{"compound": "Rh1 Sc1 Te1", "space_group": "F4̄3m", "method": "PET-OMAD-S (machine-learned potential)", "Tr(κ_L)/3 at 300 K [W m⁻¹ K⁻¹]": 12.97, "directionally averaged lattice thermal conductivity at 300 K without isotope scattering [W m⁻¹ K⁻¹]": 13.20}